DFT results

hexagonal ZrSSe (space group No. 186) was studied in MS2 (remark: doubtful: it includes the strain energy of another functional's geometry), where its total-energy difference E − E_P3m1 equals 2.62 meV/atom.